Relaxed structures from a DFT study of CH3 on Se's site in free-standing monolayer 2H-MoSe2

They can include metastable forms and reference structures, such as a clean host or a free molecule. Learned potentials proposed many of the starting structures, and made any amorphous part.

A slab (CH3Mo36Se71, charge +1), relaxed in HSE06:
111
Lattice="19.6876 0 0 -9.8438 17.05 0 0 0 19" pbc="T T F"
Se -0.009 1.889 7.507
Se 3.259 1.901 7.529
Se 6.555 1.899 7.517
Se 9.844 1.898 7.515
Se 13.134 1.9 7.524
Se 16.431 1.911 7.55
Se -1.642 4.718 7.536
Se 1.636 4.712 7.529
Se 4.918 4.734 7.517
Se 8.201 4.737 7.515
Se 11.485 4.737 7.517
Se 14.767 4.735 7.524
Se -3.282 7.57 7.521
Se 0.001 7.573 7.516
Se 3.282 7.568 7.517
Se 6.563 7.575 7.515
Se 9.843 7.577 7.514
Se 13.123 7.576 7.516
Se -4.924 10.418 7.513
Se -1.64 10.417 7.513
Se 1.645 10.418 7.513
Se 4.926 10.417 7.515
Se 8.205 10.419 7.518
Se 11.482 10.418 7.516
Se -6.569 13.264 7.521
Se -3.283 13.262 7.513
Se 0.004 13.263 7.512
Se 3.29 13.264 7.516
Se 6.572 13.265 7.524
Se 9.844 13.263 7.525
Se -8.219 16.11 7.536
Se -4.925 16.106 7.516
Se -1.64 16.107 7.513
Se 1.648 16.108 7.516
Se 4.936 16.111 7.526
Se 8.23 16.115 7.55
Mo 0.02 0.04 9.202
Mo 3.278 0.001 9.172
Mo 6.561 0.003 9.165
Mo 9.846 0.003 9.164
Mo 13.132 0.004 9.172
Mo 16.419 0.007 9.186
Mo -1.596 2.838 9.202
Mo 1.593 2.814 9.18
Mo 4.912 2.845 9.172
Mo 8.2 2.843 9.166
Mo 11.485 2.844 9.169
Mo 14.769 2.85 9.184
Mo -0.001 5.679 9.172
Mo 3.279 5.673 9.172
Mo 6.56 5.682 9.167
Mo 9.842 5.684 9.167
Mo 13.125 5.684 9.172
Mo 16.403 5.678 9.181
Mo -1.639 8.522 9.166
Mo 1.642 8.521 9.165
Mo 4.922 8.521 9.166
Mo 8.203 8.523 9.167
Mo 11.483 8.524 9.167
Mo 14.764 8.524 9.166
Mo -3.282 11.366 9.162
Mo 0.002 11.366 9.161
Mo 3.285 11.366 9.164
Mo 6.565 11.365 9.169
Mo 9.845 11.366 9.172
Mo 13.124 11.365 9.166
Mo -4.923 14.21 9.166
Mo -1.639 14.21 9.161
Mo 1.645 14.21 9.164
Mo 4.929 14.212 9.172
Mo 8.212 14.206 9.184
Mo 11.479 14.208 9.181
C 0.1 1.952 10.589
Se 3.271 1.893 10.822
Se 6.56 1.895 10.817
Se 9.841 1.896 10.816
Se 13.118 1.896 10.825
Se 16.394 1.894 10.834
Se 1.635 4.727 10.822
Se 4.923 4.736 10.823
Se 8.202 4.736 10.817
Se 11.48 4.738 10.82
Se 14.757 4.744 10.833
Se -1.636 4.767 10.833
Se -3.283 7.586 10.819
Se 0.003 7.582 10.818
Se 3.281 7.574 10.817
Se 6.562 7.576 10.818
Se 9.842 7.577 10.818
Se 13.123 7.581 10.819
Se -4.921 10.42 10.815
Se -1.639 10.421 10.813
Se 1.643 10.42 10.813
Se 4.922 10.416 10.817
Se 8.203 10.414 10.82
Se 11.486 10.415 10.819
Se 9.847 13.249 10.833
Se -6.556 13.254 10.819
Se -3.278 13.261 10.813
Se 0.002 13.262 10.812
Se 3.282 13.26 10.816
Se 6.561 13.253 10.825
Se -8.174 16.091 10.833
Se -4.916 16.103 10.818
Se -1.639 16.104 10.813
Se 1.641 16.103 10.816
Se 4.921 16.102 10.827
Se 8.197 16.092 10.834
H -0.044 0.869 10.931
H -0.908 2.37 10.931
H 0.634 2.26 11.493

A slab (CH3Mo36Se71, charge +1), relaxed in HSE06:
111
Lattice="19.6876 0 0 -9.8438 17.05 0 0 0 19" pbc="T T F"
Se 0 1.894 7.694
Se 3.254 1.909 7.728
Se 6.553 1.9 7.703
Se 9.844 1.898 7.695
Se 13.135 1.9 7.702
Se 16.434 1.909 7.728
Se -1.639 4.706 7.727
Se 1.64 4.704 7.728
Se 4.919 4.734 7.705
Se 8.202 4.738 7.697
Se 11.486 4.738 7.697
Se 14.769 4.734 7.705
Se -3.281 7.567 7.702
Se 0.001 7.565 7.702
Se 3.282 7.566 7.702
Se 6.564 7.575 7.697
Se 9.844 7.577 7.695
Se 13.124 7.576 7.697
Se -4.925 10.417 7.695
Se -1.642 10.414 7.694
Se 1.643 10.414 7.694
Se 4.926 10.417 7.695
Se 8.206 10.419 7.697
Se 11.483 10.419 7.697
Se -6.572 13.266 7.702
Se -3.286 13.262 7.694
Se 0.001 13.261 7.691
Se 3.287 13.262 7.694
Se 6.573 13.266 7.702
Se 9.844 13.264 7.705
Se -8.228 16.118 7.728
Se -4.932 16.109 7.703
Se -1.644 16.107 7.695
Se 1.645 16.107 7.694
Se 4.933 16.109 7.702
Se 8.23 16.118 7.728
Mo 6.558 0.003 9.349
Mo 9.844 0.003 9.344
Mo 13.13 0.003 9.349
Mo 8.202 2.844 9.348
Mo 11.486 2.844 9.348
Mo 9.844 5.684 9.347
Mo -1.64 8.52 9.349
Mo 1.641 8.519 9.349
Mo 4.924 8.523 9.348
Mo 8.205 8.524 9.347
Mo 11.484 8.524 9.347
Mo 14.765 8.523 9.347
Mo -3.283 11.365 9.343
Mo 0.001 11.365 9.342
Mo 3.284 11.365 9.343
Mo 6.565 11.366 9.348
Mo 13.123 11.366 9.347
Mo -4.926 14.211 9.349
Mo -1.642 14.209 9.342
Mo 1.643 14.209 9.342
Mo 4.927 14.211 9.349
Mo 0.002 0.049 9.388
Mo 3.274 0.004 9.363
Mo 16.414 0.004 9.363
Mo -1.597 2.818 9.388
Mo 1.597 2.816 9.388
Mo 4.917 2.848 9.364
Mo 14.77 2.849 9.363
Mo 0.001 5.675 9.363
Mo 3.285 5.675 9.363
Mo 6.563 5.683 9.352
Mo 13.126 5.683 9.351
Mo 16.403 5.676 9.363
Mo 9.844 11.366 9.351
Mo 8.212 14.208 9.363
Mo 11.477 14.208 9.363
C 0.002 1.895 10.767
Se 3.295 1.886 11.019
Se 6.569 1.894 11.003
Se 9.844 1.895 10.996
Se 13.119 1.894 11.002
Se 16.391 1.887 11.018
Se 4.932 4.741 11.013
Se 8.207 4.737 11
Se 11.482 4.737 10.999
Se 14.757 4.742 11.013
Se -1.641 4.754 11.018
Se 1.641 4.751 11.018
Se -3.284 7.583 11.002
Se 0.001 7.583 11.004
Se 3.285 7.582 11.002
Se 6.565 7.58 11
Se 9.844 7.577 10.999
Se 13.123 7.58 10.999
Se -4.922 10.419 10.996
Se -1.64 10.42 10.994
Se 1.641 10.42 10.994
Se 4.923 10.419 10.996
Se 8.203 10.416 11
Se 11.486 10.416 10.999
Se 9.844 13.25 11.013
Se -6.559 13.255 11.002
Se -3.28 13.26 10.994
Se 0.001 13.261 10.991
Se 3.281 13.26 10.994
Se 6.56 13.255 11.002
Se -8.188 16.094 11.019
Se -4.917 16.1 11.004
Se -1.639 16.102 10.994
Se 1.64 16.102 10.994
Se 4.918 16.1 11.004
Se 8.19 16.093 11.018
H -0.005 0.911 11.291
H -0.855 2.381 11.29
H 0.843 2.382 11.309

A slab (CH3Mo36Se71, net moment 1 μB), relaxed in HSE06:
111
Lattice="19.6876 0 0 -9.8438 17.05 0 0 0 19" pbc="T T F"
Se 6.559 1.891 7.434
Se 9.839 1.891 7.423
Se 13.111 1.888 7.411
Se 16.368 1.872 7.37
Se 4.913 4.734 7.444
Se 8.195 4.736 7.43
Se 11.475 4.737 7.417
Se 14.757 4.74 7.406
Se -1.643 4.793 7.372
Se -3.287 7.602 7.413
Se 0.01 7.575 7.438
Se 6.558 7.577 7.44
Se 9.838 7.582 7.43
Se 13.118 7.588 7.419
Se -4.927 10.434 7.43
Se -1.637 10.424 7.431
Se 1.646 10.415 7.441
Se 4.923 10.415 7.445
Se 8.203 10.423 7.444
Se 11.48 10.429 7.438
Se -3.283 13.265 7.436
Se 0.004 13.259 7.434
Se 3.288 13.257 7.439
Se -4.926 16.102 7.444
Se -1.641 16.1 7.432
Se 1.643 16.098 7.428
Se 4.934 16.096 7.437
Se -0.011 1.898 7.459
Se 3.263 1.892 7.472
Se 1.638 4.687 7.478
Se 3.278 7.56 7.451
Se -6.572 13.276 7.45
Se 6.575 13.266 7.45
Se 9.848 13.269 7.455
Se -8.228 16.127 7.485
Se 8.249 16.117 7.479
Mo 14.757 2.836 9.049
Mo 17.982 2.888 8.96
Mo -3.289 5.701 9.048
Mo 9.847 -0.001 9.077
Mo 13.127 0.003 9.073
Mo 16.419 0 9.085
Mo 4.933 2.842 9.094
Mo 8.206 2.84 9.078
Mo 11.482 2.841 9.068
Mo -0.001 5.68 9.089
Mo 3.278 5.665 9.106
Mo 6.56 5.681 9.088
Mo 9.841 5.683 9.075
Mo 13.119 5.686 9.06
Mo -4.926 8.533 9.071
Mo -1.643 8.526 9.076
Mo 1.64 8.523 9.093
Mo 4.92 8.519 9.095
Mo 8.202 8.524 9.088
Mo 11.482 8.527 9.078
Mo -6.565 11.371 9.088
Mo -3.281 11.368 9.082
Mo 0.002 11.366 9.085
Mo 3.283 11.365 9.092
Mo 6.564 11.365 9.095
Mo 9.844 11.369 9.097
Mo -4.919 14.21 9.094
Mo -1.637 14.208 9.083
Mo 1.644 14.208 9.083
Mo 4.925 14.209 9.092
Mo 8.214 14.207 9.111
Mo 11.48 14.211 9.115
Mo -6.55 17.046 9.112
Mo -3.278 17.047 9.087
Mo 0.014 0.051 9.156
Mo 1.618 2.781 9.15
Se 6.578 1.892 10.736
Se 9.851 1.895 10.724
Se 13.13 1.902 10.716
Se 16.431 1.921 10.696
Se -1.661 4.731 10.696
Se 4.929 4.733 10.749
Se 8.209 4.733 10.73
Se 11.488 4.736 10.717
Se 14.765 4.736 10.696
Se -3.289 7.576 10.717
Se -0.008 7.576 10.735
Se 3.277 7.571 10.746
Se 6.565 7.574 10.74
Se 9.847 7.573 10.73
Se 13.126 7.573 10.719
Se -4.921 10.417 10.73
Se -1.642 10.416 10.731
Se 1.639 10.419 10.741
Se 4.92 10.415 10.743
Se 8.203 10.414 10.743
Se 11.488 10.413 10.738
Se -6.554 13.256 10.747
Se -3.273 13.257 10.736
Se 0.003 13.262 10.734
Se 3.281 13.263 10.739
Se 6.557 13.257 10.748
Se -1.631 16.102 10.732
Se 1.646 16.107 10.727
Se 4.922 16.113 10.731
H -0.45 1.071 10.776
C 0.354 1.873 10.781
Se 3.326 1.89 10.754
Se 1.622 4.717 10.752
Se 9.846 13.251 10.762
Se -8.183 16.099 10.767
Se -4.903 16.096 10.751
Se 8.181 16.094 10.761
H -0.291 2.672 11.147
H 0.966 1.563 11.63

A slab (CH3Mo36Se71, charge -1, net moment 2 μB), relaxed in r2SCAN+rVV10:
111
Lattice="19.822 0 0 -9.911 17.1663 0 0 0 19" pbc="T T F"
Se 3.334 1.9 7.36
Se 6.621 1.903 7.403
Se 9.92 1.903 7.42
Se 13.227 1.905 7.436
Se 1.644 4.805 7.385
Se 4.955 4.77 7.405
Se 8.263 4.766 7.412
Se 11.57 4.764 7.424
Se 14.876 4.762 7.438
Se -3.296 7.619 7.436
Se -0.006 7.622 7.435
Se 3.301 7.643 7.411
Se 6.605 7.632 7.412
Se 9.913 7.627 7.416
Se 13.221 7.624 7.424
Se -4.948 10.484 7.42
Se -1.648 10.485 7.427
Se 1.649 10.491 7.423
Se 4.951 10.493 7.417
Se 8.256 10.49 7.412
Se 11.566 10.487 7.412
Se -6.597 13.341 7.403
Se -3.295 13.345 7.415
Se 0.004 13.349 7.423
Se 6.594 13.347 7.412
Se 3.302 13.353 7.423
Se 9.908 13.351 7.406
Se -8.239 16.19 7.361
Se -4.947 16.207 7.406
Se -1.643 16.207 7.415
Se 1.657 16.211 7.427
Se 4.958 16.22 7.435
Se 8.223 16.2 7.385
Se -0.009 1.912 7.469
Se 16.557 1.923 7.486
Se -1.647 4.726 7.487
Mo 3.302 0.001 9.048
Mo 1.707 2.885 8.983
Mo 9.915 17.106 8.983
Mo 4.961 2.851 9.05
Mo 8.261 2.858 9.069
Mo 11.563 2.858 9.082
Mo 14.862 2.865 9.104
Mo -0.001 5.725 9.102
Mo 3.302 5.734 9.057
Mo 6.609 5.721 9.063
Mo 9.911 5.72 9.073
Mo 13.215 5.721 9.086
Mo 16.512 5.723 9.104
Mo -4.953 8.583 9.082
Mo -1.649 8.586 9.091
Mo 1.653 8.586 9.081
Mo 4.954 8.585 9.071
Mo 8.258 8.583 9.069
Mo 11.564 8.583 9.073
Mo -6.604 11.443 9.069
Mo -3.3 11.444 9.078
Mo 0.001 11.444 9.082
Mo 3.302 11.445 9.078
Mo 6.604 11.444 9.072
Mo 9.911 11.443 9.064
Mo -8.248 14.304 9.05
Mo -4.951 14.3 9.064
Mo -1.65 14.303 9.076
Mo 1.651 14.303 9.082
Mo 4.953 14.302 9.081
Mo 8.247 14.3 9.058
Mo -3.297 17.163 9.064
Mo 0.001 17.162 9.078
Mo 3.302 17.161 9.091
Mo 6.603 17.164 9.102
Mo -1.618 2.84 9.203
Se 3.282 1.906 10.702
Se 6.601 1.905 10.719
Se 9.905 1.905 10.733
Se 13.204 1.903 10.748
Se 1.663 4.74 10.711
Se 4.951 4.761 10.707
Se 8.254 4.766 10.725
Se 11.557 4.768 10.736
Se -3.306 7.64 10.748
Se 0.007 7.636 10.749
Se 3.307 7.625 10.73
Se 6.607 7.626 10.724
Se 9.909 7.63 10.727
Se 13.211 7.634 10.736
Se -4.957 10.495 10.733
Se -1.651 10.496 10.742
Se 1.654 10.491 10.738
Se 4.957 10.489 10.731
Se 8.262 10.492 10.724
Se 11.561 10.495 10.725
Se 3.304 13.348 10.738
Se -6.609 13.357 10.719
Se -3.306 13.355 10.731
Se -0.002 13.352 10.737
Se 6.612 13.35 10.73
Se 9.915 13.359 10.708
Se -8.27 16.231 10.702
Se -4.963 16.216 10.711
Se -1.657 16.212 10.731
Se 1.646 16.208 10.742
Se 4.953 16.202 10.749
Se 8.289 16.217 10.712
Se 16.483 1.898 10.772
Se -1.662 4.802 10.772
Se 14.857 4.773 10.757
H 0.58 1.567 10.857
C -0.357 2.114 11.009
H 18.857 1.462 11.64
H -0.088 2.971 11.63

A slab (CH3Mo36Se71, charge -1), relaxed in r2SCAN+rVV10:
111
Lattice="19.822 0 0 -9.911 17.1663 0 0 0 19" pbc="T T F"
Se 3.359 1.894 7.288
Se 1.657 4.799 7.323
Se 4.97 4.776 7.349
Se -0.015 1.917 7.371
Se 6.628 1.903 7.355
Se 9.919 1.903 7.375
Se 13.219 1.9 7.392
Se 16.541 1.901 7.447
Se -1.647 4.706 7.445
Se 8.273 4.772 7.37
Se 11.573 4.77 7.389
Se 14.878 4.764 7.402
Se -3.295 7.605 7.413
Se -0.006 7.614 7.39
Se 3.309 7.647 7.364
Se 6.616 7.643 7.377
Se 9.919 7.64 7.39
Se 13.222 7.631 7.402
Se -4.957 10.489 7.403
Se -1.654 10.479 7.398
Se 1.65 10.489 7.387
Se 4.961 10.502 7.39
Se 8.264 10.508 7.403
Se 11.562 10.504 7.406
Se -3.305 13.342 7.39
Se 0.001 13.343 7.387
Se -6.628 13.372 7.409
Se 3.308 13.351 7.396
Se 6.613 13.367 7.408
Se 9.905 13.373 7.418
Se -4.956 16.202 7.369
Se -1.645 16.202 7.373
Se 1.658 16.206 7.387
Se 4.966 16.21 7.406
Se -8.317 16.251 7.438
Se 8.307 16.257 7.479
Mo 1.714 2.838 8.873
Mo 3.323 0.035 9.011
Mo 6.613 -0.001 9.02
Mo 4.964 2.856 8.994
Mo 8.263 2.86 9.024
Mo 11.559 2.856 9.041
Mo 0.018 5.708 9.043
Mo 3.314 5.728 8.997
Mo 6.616 5.724 9.019
Mo 9.915 5.724 9.038
Mo 1.654 8.577 9.036
Mo 4.956 8.586 9.035
Mo 8.262 8.589 9.045
Mo 0 11.439 9.047
Mo 3.302 11.441 9.047
Mo -4.95 14.311 9.045
Mo -1.65 14.302 9.04
Mo 1.649 14.3 9.046
Mo 0 17.162 9.034
Mo -0.002 0.152 9.147
Mo 18.209 2.765 9.142
Mo 14.847 2.863 9.061
Mo 13.219 5.72 9.054
Mo 16.518 5.698 9.075
Mo -4.95 8.58 9.06
Mo -1.643 8.574 9.057
Mo 11.566 8.587 9.055
Mo -3.301 11.441 9.054
Mo -6.606 11.453 9.06
Mo 6.603 11.451 9.058
Mo 9.912 11.457 9.067
Mo 4.951 14.304 9.064
Mo 8.253 14.297 9.085
Mo 11.545 14.317 9.078
Mo 3.3 17.158 9.053
Mo 6.584 17.162 9.089
Se 1.674 4.694 10.631
Se 3.261 1.931 10.654
Se 6.596 1.91 10.672
Se 9.901 1.905 10.69
Se 13.192 1.901 10.709
Se 16.454 1.899 10.733
Se -1.626 4.746 10.721
Se 4.954 4.76 10.654
Se 8.254 4.766 10.683
Se 11.557 4.765 10.699
Se 14.859 4.764 10.725
Se -3.294 7.62 10.717
Se 0.017 7.609 10.702
Se 3.305 7.609 10.683
Se 6.605 7.622 10.688
Se 9.909 7.627 10.702
Se 13.216 7.628 10.712
Se -4.952 10.493 10.713
Se -1.646 10.486 10.71
Se 1.652 10.478 10.7
Se 4.95 10.481 10.703
Se 8.256 10.489 10.712
Se 11.567 10.494 10.716
Se -0.004 13.348 10.701
Se 3.292 13.343 10.708
Se 6.592 13.345 10.731
Se -6.6 13.368 10.712
Se -3.299 13.357 10.704
Se 9.911 13.358 10.739
Se -8.217 16.249 10.724
Se -4.956 16.236 10.679
Se -1.658 16.216 10.687
Se 1.64 16.208 10.7
Se 4.932 16.201 10.731
Se 8.255 16.22 10.736
H 0.369 1.093 10.897
C -0.444 1.864 10.886
H 0.16 2.707 11.215
H 18.728 1.555 11.712

A slab (CH3Mo36Se71, charge -1), relaxed in HSE06:
111
Lattice="19.6876 0 0 -9.8438 17.05 0 0 0 19" pbc="T T F"
Se 3.348 1.872 7.303
Se 1.642 4.778 7.336
Se -0.015 1.897 7.408
Se 6.587 1.89 7.369
Se 9.852 1.891 7.39
Se 13.127 1.889 7.407
Se 4.936 4.746 7.363
Se 8.217 4.741 7.384
Se 11.494 4.74 7.404
Se 14.776 4.734 7.419
Se -3.275 7.556 7.43
Se -0.009 7.566 7.406
Se 3.285 7.598 7.379
Se 6.571 7.594 7.391
Se 9.851 7.59 7.405
Se 13.131 7.582 7.418
Se -4.925 10.42 7.421
Se -1.644 10.41 7.415
Se 1.638 10.42 7.403
Se 4.927 10.432 7.405
Se 8.208 10.438 7.418
Se 11.483 10.435 7.423
Se -6.585 13.283 7.427
Se -3.284 13.253 7.408
Se 0 13.253 7.403
Se 3.284 13.262 7.411
Se 6.569 13.278 7.427
Se 9.837 13.285 7.436
Se -4.918 16.091 7.384
Se -1.633 16.092 7.389
Se 1.645 16.096 7.402
Se 4.927 16.1 7.421
Se 16.424 1.888 7.459
Se -1.638 4.674 7.463
Se -8.264 16.145 7.463
Se 8.236 16.143 7.485
Mo 1.717 2.831 8.874
Mo 3.309 0.029 9.022
Mo 6.571 -0.001 9.028
Mo 4.937 2.837 9
Mo 8.209 2.842 9.031
Mo 11.48 2.839 9.048
Mo 3.291 5.693 9.004
Mo 6.571 5.688 9.025
Mo 9.847 5.687 9.046
Mo 1.642 8.521 9.045
Mo 4.922 8.53 9.042
Mo -1.639 14.206 9.049
Mo 0 17.047 9.042
Mo 14.744 2.843 9.069
Mo 18.069 2.751 9.15
Mo 0.012 5.674 9.053
Mo 13.128 5.683 9.063
Mo 16.405 5.662 9.084
Mo -4.918 8.523 9.07
Mo -1.634 8.518 9.067
Mo 8.206 8.532 9.053
Mo 11.486 8.531 9.064
Mo -6.563 11.377 9.07
Mo -3.28 11.365 9.064
Mo -0.001 11.363 9.057
Mo 3.279 11.365 9.055
Mo 6.559 11.373 9.066
Mo 9.843 11.381 9.077
Mo -4.917 14.215 9.055
Mo 1.636 14.204 9.054
Mo 4.914 14.208 9.072
Mo 8.199 14.207 9.096
Mo 11.466 14.223 9.09
Mo 3.275 17.043 9.061
Mo 6.535 17.045 9.097
Mo -0.03 0.119 9.161
Se 1.664 4.664 10.632
Se 3.248 1.923 10.651
Se 6.554 1.899 10.672
Se 9.833 1.893 10.691
Se 13.101 1.89 10.71
Se 16.338 1.886 10.737
Se -1.616 4.717 10.723
Se 4.921 4.73 10.652
Se 8.198 4.735 10.683
Se 11.477 4.734 10.7
Se 14.756 4.733 10.726
Se -3.274 7.57 10.719
Se 0.016 7.562 10.704
Se 3.283 7.558 10.683
Se 6.559 7.571 10.688
Se 9.841 7.576 10.703
Se 13.124 7.578 10.714
Se -4.919 10.423 10.716
Se -1.636 10.416 10.712
Se 1.641 10.408 10.701
Se 4.916 10.411 10.704
Se 8.199 10.418 10.713
Se 11.487 10.424 10.718
Se -6.556 13.278 10.716
Se -3.278 13.267 10.706
Se -0.004 13.259 10.703
Se 3.268 13.253 10.71
Se 6.546 13.255 10.73
Se 9.842 13.267 10.742
Se -8.16 16.141 10.723
Se -4.917 16.126 10.684
Se -1.645 16.107 10.689
Se 1.627 16.099 10.702
Se 4.893 16.092 10.732
Se 8.18 16.103 10.748
H 0.383 1.086 10.861
C -0.455 1.838 10.871
H 0.148 2.673 11.217
H 18.598 1.503 11.697

A slab (CH3Mo36Se71, charge -1), relaxed in HSE06:
111
Lattice="19.6876 0 0 -9.8438 17.05 0 0 0 19" pbc="T T F"
Se 3.317 1.885 7.347
Se -8.177 16.077 7.347
Se 6.579 1.889 7.394
Se 9.853 1.89 7.412
Se 13.136 1.893 7.428
Se 4.92 4.738 7.397
Se 8.207 4.734 7.402
Se 11.49 4.733 7.416
Se 14.772 4.732 7.431
Se 1.626 4.776 7.376
Se -3.275 7.568 7.428
Se -0.008 7.57 7.429
Se 3.276 7.592 7.401
Se 6.559 7.581 7.401
Se 9.845 7.577 7.406
Se 13.13 7.574 7.415
Se -4.914 10.414 7.412
Se -1.637 10.415 7.42
Se 1.637 10.42 7.416
Se 4.916 10.423 7.407
Se 8.199 10.42 7.401
Se 11.488 10.417 7.402
Se -6.55 13.249 7.394
Se -3.272 13.255 7.408
Se 0.004 13.259 7.416
Se 3.279 13.264 7.416
Se 6.547 13.258 7.402
Se 9.841 13.262 7.397
Se -4.913 16.097 7.401
Se -1.631 16.097 7.408
Se 1.646 16.102 7.42
Se 4.924 16.114 7.429
Se 8.161 16.095 7.376
Se -0.012 1.901 7.463
Se 16.445 1.915 7.483
Se -1.639 4.692 7.483
Mo 3.279 0.001 9.036
Mo 6.571 -0.002 9.049
Mo 4.93 2.829 9.033
Mo 1.706 2.86 8.965
Mo 3.279 5.697 9.039
Mo 6.564 5.683 9.046
Mo 9.844 11.366 9.046
Mo -8.189 14.207 9.033
Mo -4.917 14.202 9.049
Mo 8.19 14.204 9.039
Mo 9.86 16.984 8.965
Mo 16.398 0.004 9.091
Mo 8.206 2.84 9.053
Mo 11.483 2.84 9.067
Mo 14.757 2.848 9.09
Mo -0.008 5.688 9.09
Mo 9.842 5.683 9.056
Mo 13.123 5.684 9.07
Mo 16.396 5.687 9.09
Mo -4.921 8.527 9.067
Mo -1.64 8.529 9.077
Mo 1.641 8.528 9.066
Mo 4.919 8.528 9.054
Mo 8.201 8.526 9.051
Mo 11.484 8.526 9.056
Mo -6.56 11.365 9.053
Mo -3.278 11.367 9.063
Mo 0 11.367 9.068
Mo 3.279 11.368 9.063
Mo 6.559 11.367 9.054
Mo -1.638 14.207 9.061
Mo 1.64 14.208 9.068
Mo 4.919 14.206 9.066
Mo 0.001 17.047 9.064
Mo 3.278 17.047 9.077
Mo -1.614 2.826 9.196
Se 3.265 1.891 10.681
Se 6.558 1.893 10.697
Se 9.837 1.894 10.71
Se 13.111 1.892 10.727
Se 1.653 4.705 10.685
Se 4.916 4.729 10.681
Se 8.197 4.736 10.701
Se 11.476 4.738 10.713
Se 14.751 4.745 10.736
Se -3.286 7.591 10.727
Se 0.006 7.587 10.728
Se 3.285 7.572 10.706
Se 6.561 7.575 10.699
Se 9.84 7.58 10.702
Se 13.119 7.584 10.713
Se -4.925 10.425 10.71
Se -1.641 10.426 10.72
Se 1.643 10.42 10.715
Se 4.923 10.418 10.706
Se 8.205 10.422 10.699
Se 11.481 10.425 10.7
Se -6.564 13.266 10.697
Se -3.284 13.264 10.709
Se -0.002 13.262 10.716
Se 3.282 13.258 10.715
Se 6.569 13.261 10.706
Se 9.848 13.269 10.681
Se -8.208 16.118 10.681
Se -4.927 16.106 10.689
Se -1.645 16.103 10.709
Se 1.635 16.099 10.72
Se 4.917 16.093 10.728
Se 8.236 16.107 10.685
Se 16.364 1.888 10.753
Se -1.656 4.775 10.753
H 0.552 1.573 10.883
C -0.385 2.117 11.027
H 18.69 1.466 11.653
H -0.123 2.973 11.65

A slab (CH3Mo36Se71, charge -2, net moment 1 μB), relaxed in r2SCAN+rVV10:
111
Lattice="19.822 0 0 -9.911 17.1663 0 0 0 19" pbc="T T F"
Se -0.001 1.949 7.256
Se 3.349 1.891 7.258
Se 6.622 1.9 7.333
Se 1.658 4.814 7.279
Se 4.968 4.775 7.319
Se 8.271 4.769 7.347
Se 3.308 7.653 7.335
Se -4.97 16.203 7.347
Se 9.919 1.902 7.356
Se 13.226 1.898 7.37
Se 16.561 1.911 7.438
Se -1.654 4.7 7.427
Se 11.575 4.768 7.37
Se 14.881 4.767 7.381
Se -3.292 7.616 7.382
Se -0.009 7.623 7.358
Se 6.614 7.642 7.352
Se 9.92 7.637 7.368
Se 13.227 7.632 7.38
Se -4.949 10.489 7.377
Se -1.651 10.486 7.372
Se 1.65 10.496 7.361
Se 4.96 10.504 7.366
Se 8.264 10.504 7.379
Se 11.571 10.498 7.382
Se -3.305 13.347 7.369
Se 0.002 13.349 7.364
Se -6.611 13.358 7.367
Se 3.311 13.358 7.376
Se 6.61 13.367 7.378
Se 9.906 13.36 7.392
Se -1.649 16.204 7.352
Se 1.661 16.208 7.368
Se 4.982 16.219 7.39
Se -8.362 16.252 7.446
Se 8.326 16.255 7.471
Mo 1.685 2.855 8.825
Mo 3.308 0.035 8.986
Mo 4.955 2.858 8.965
Mo 8.258 2.857 9.001
Mo 11.564 2.852 9.02
Mo 14.842 2.871 9.04
Mo 0.023 5.715 9.004
Mo 3.312 5.732 8.965
Mo 6.611 5.723 8.993
Mo 9.912 5.722 9.015
Mo 13.222 5.722 9.032
Mo -4.941 8.585 9.036
Mo -1.643 8.58 9.03
Mo 1.652 8.582 9.007
Mo 4.954 8.585 9.008
Mo 8.26 8.584 9.02
Mo 11.569 8.585 9.031
Mo -3.298 11.444 9.03
Mo 0.001 11.446 9.023
Mo 3.301 11.443 9.022
Mo 9.918 11.445 9.04
Mo -6.592 11.453 9.034
Mo 6.601 11.456 9.033
Mo -4.957 14.308 9.021
Mo -1.649 14.304 9.018
Mo 1.648 14.302 9.024
Mo 4.958 14.306 9.043
Mo 11.572 14.266 9.045
Mo -3.307 17.164 8.997
Mo -0.003 17.163 9.013
Mo 3.304 17.161 9.033
Mo -0.046 0.278 9.121
Mo -1.524 2.731 9.123
Mo 16.509 5.724 9.051
Mo 8.25 14.268 9.06
Mo 6.602 17.162 9.074
Se 3.237 1.937 10.614
Se 6.584 1.909 10.646
Se 1.667 4.698 10.595
Se 4.947 4.76 10.626
Se 9.899 1.905 10.667
Se 13.2 1.901 10.69
Se 16.473 1.913 10.704
Se -1.623 4.743 10.681
Se 8.25 4.764 10.658
Se 11.558 4.764 10.675
Se 14.864 4.769 10.702
Se -3.289 7.632 10.698
Se 0.017 7.608 10.67
Se 3.301 7.61 10.653
Se 6.601 7.62 10.662
Se 9.909 7.626 10.676
Se 13.221 7.631 10.687
Se -4.945 10.493 10.69
Se -1.643 10.49 10.685
Se 1.652 10.48 10.673
Se 4.95 10.481 10.676
Se 8.257 10.486 10.684
Se 11.574 10.491 10.689
Se 3.295 13.346 10.684
Se 6.592 13.344 10.714
Se 9.917 13.346 10.708
Se -6.588 13.358 10.701
Se -3.301 13.361 10.678
Se -0.003 13.351 10.679
Se -8.27 16.245 10.665
Se -4.974 16.238 10.654
Se -1.664 16.218 10.665
Se 1.641 16.21 10.679
Se 4.946 16.207 10.711
Se 8.272 16.211 10.718
H 0.398 1.143 10.937
C -0.429 1.897 10.942
H 0.131 2.758 11.3
H 18.729 1.557 11.744
